Computed values

[r2SCAN] TaLiO₃ (R3c), LiNbO₃-type, equibiaxial tensile strain in the (10-10) plane, relaxed along the plane normal: volume change (at 0.8% biaxial strain) = 1.2 %, volume change (at 2% biaxial strain) = 3.0 %, volume change (at 4% biaxial strain) = 6.2 %
[r2SCAN+rVV10] non-crystalline SiBCN with 8 atom % H (represented by Si₂₈B₂₄N₅₄C₈H₁₀), reaction Si-C + H2 → Si-H + H-C of one molecule with one Si-C bond, molecule alongside one representative 1.9 Å linkage but not yet reacted, for attack on Si (linked to 3 N, 1 C) with C leaving (linked to 2 B, 2 Si, at 99°/107°/119° to the bond) (remark: the glass is a bond-switching model): Bader charge of the attacked Si = 3.00 e, Bader charge of the leaving C = -2.74 e, Bader charge of the molecule's attacking H = -0.05 e, Bader charge of the transferred H = 0.04 e
[r2SCAN-D4//ωB97X-D3(BJ)] MoO₂F + Cl⁺ + 2e⁻ channel in the electron ionization of gas-phase MoO₂FCl (remark: not checked against measurements): thermochemical threshold energy at 0 K = 17.46 eV
[LDA] polar orthorhombic (Pca21) ZrO2 with Al on 12.5% of the cation sites and compensating vacancies on 3.12% of the O sites, stress-free, one quasi-random Zr28Al4O62 cell, lowest unconstrained path found for polarization reversal in 32 formula units (remark: not checked against measurements; the polar phase is strongly distorted): switching barrier = 84.8 meV per formula unit
[harmonic transition-state theory on rev-vdW-DF2] Cl loss from SiCl₂* to give SiCl* and Cl* on the Si-terminated (111) facet of C54-type TiSi₂ already carrying 17.6 Si adatoms per nm², periodic surface cell of 1.36 square nanometres (remark: this method missed its lab check on clean surfaces' barriers; the layer has a lower arrangement that the search missed; the surface itself rearranges; the layer rearranges into a lower form than its reference; the search may have missed a lower arrangement of the layer): log10 of the reaction probability per collision from the gas (300 °C) = 0.0
[r2SCAN] a-In–Ga–Zn–O with cation ratio In:Ga:Zn = 1:3:2, In atom (bonded to 5 O; 2.77 Å from the defect) at interstitial H (charge -1; as a hydroxyl; nearest metals Zn at 2.3 Å, Ga at 2.4 Å, Ga at 2.4 Å, In at 2.8 Å and In at 3.2 Å) (remark: such values missed their lab check, which had only other elements; a learned potential made the glass; metals trap two of the electrons, and in HSE06 such forms are almost never as stable as charge +1; includes a lasting rearrangement of the glass): quadrupole coupling C_Q of ¹¹⁵In = 163 MHz, field-gradient asymmetry η = 0.36
[r2SCAN+rVV10] RuCpEt(CO)2 adsorbed on amorphous SiO2 with 2.1 OSiMe3 and 2.1 OH per nm², non-dissociative adsorption, θ = 0.69 nm⁻² (remark: one small patch, and a learned potential made the glass; the surface is metastable, as it has a lower form): net Bader charge on the adsorbate = -0.01 e, vacuum level shift on adsorption = 0.06 eV
[TASK] an N vacancy near the interface of pseudomorphic Al0.5Ga0.5N on GaN(0001), 6.2 Å into the GaN from interface 2, the N face, (000-1), of GaN against Al0.5Ga0.5N, at a site bonded to 4 Ga (remark: one site in one model; the same calculation in HSE06 missed its lab check): transition level above valence band of GaN (+1/0) = 2.70 eV, transition level above valence band of GaN (0/-1) = 2.73 eV
[r2SCAN+rVV10] fluorinated silicate glass (SiOF) containing 7 at.% F (Si₃₆F₈O₆₈ cell), reaction Si-O + H2 → Si-H + H-O of one molecule with one Si-O bond, at one 1.63 Å bond picked for a low product, with the attacked Si bonded to 4 O, and the leaving O to 2 Si at an angle of 123° to the bond, with the molecule beside it, before it reacts (remark: the glass is a bond-switching model): distance from the attacked Si to the leaving O = 1.63 Å, distance from the attacked Si to the molecule's attacking H = 3.07 Å, distance from the molecule's attacking H to the transferred H = 0.74 Å, distance from the leaving O to the transferred H = 2.84 Å
[LDA] polar orthorhombic ZrO₂ (space group 29) with cation-site Cr at 6.25% and compensating O vacancies on 1.56% of the O sublattice, fully relaxed, single Zr₃₀Cr₂O₆₃ SQS (remark: not checked against measurements): lattice constant a = 5.199 Å, lattice constant b = 5.006 Å, lattice constant c = 5.013 Å
[ωB97M-V//ωB97X-D3(BJ)] gas-phase dissociation SiMe(SiH3)⁻ → SiMe⁻ + SiH3 (remark: not checked against measurements): dissociation energy at 0 K = 3.12 eV
[r2SCAN] amorphous In-Zn oxide (In:Zn = 1:1), O atom (bonded to 3 In and 1 Zn; 3.23 Å from the defect) at an O vacancy holding one H (charge +1; as H on metal; the missing O was bonded to 3 In and 1 Zn; nearest metals In at 2.0 Å, In at 2.3 Å, In at 2.5 Å, Zn at 2.6 Å and Zn at 2.6 Å) (remark: such values missed their lab check; a learned potential made the glass): quadrupole coupling C_Q of ¹⁷O = 2.19 MHz, field-gradient asymmetry η = 0.86
[RPBE//rev-vdW-DF2] CH2CHCH adsorbed on Rh(111) (remark: the same calculation in rev-vdW-DF2 missed its lab check): formation energy (against CH4(g) and H2(g)) = 3.50 eV
[LAK with a full core hole on r2SCAN geometries] a-In–Ga–Zn–O with cation ratio In:Ga:Zn = 10:1:1, O atom (neighbours In at 2.07 Å (which has 5 O), In at 2.10 Å (6 O), In at 2.13 Å (6 O); 2.88 Å from the defect) at an O vacancy (charge 0; the missing O was bonded to 3 In; nearest metals In at 1.9 Å, In at 2.0 Å, In at 2.3 Å, In at 3.5 Å and In at 3.8 Å), broadening of 1 eV, energy axis shifted so the ZnO peak matches experiment (remark: such values missed their lab check; a learned potential made the glass; it may ionize in a larger cell): onset of the O K-edge absorption (where the cross-section reaches 0.25 Mb) = 530.84 eV, centroid of the O K-edge absorption (over 528 to 548 eV) = 538.00 eV, peak energy of the O K-edge absorption (1st of 2 peaks) = 534.5 eV, peak energy of the O K-edge absorption (2nd of 2 peaks) = 539.3 eV
[HSE06 on r2SCAN geometries] a-In–Ga–Zn–O with cation ratio In:Ga:Zn = 5:1:6, O atom (bonded to 3 In and 1 Zn; 2.53 Å from the defect) at an O vacancy (charge 0; the missing O was bonded to 1 In, 1 Ga and 1 Zn; nearest metals Zn at 1.5 Å, Ga at 1.7 Å, In at 2.7 Å, Zn at 3.2 Å and Zn at 3.4 Å) (remark: such values missed their lab check; a learned potential made the glass; it may ionize in a larger cell): quadrupole coupling C_Q of ¹⁷O = 1.70 MHz
[rev-vdW-DF2 on r2SCAN+rVV10 geometries] amorphous SiCN:H with a hydrogen content of 21 at.% (simulation cell Si₄₆N₃₂C₂₆H₂₈), reaction Si-C + H2O → Si-OH + H-C of one molecule with one Si-C bond, at a representative 2.08 Å Si–C bond, attacked Si coordinated by 1 H, 1 N and 2 C, leaving C by 1 H and 3 Si at 93°, 120° and 138° to the bond (remark: the same calculation in r2SCAN+rVV10 missed its lab check on reaction energies; the glass is a bond-switching model; other bonds change too; this glass's gap and easiest reactions may be those of defects): reaction energy (from the free gas and the empty glass, negative if favourable) = -0.74 eV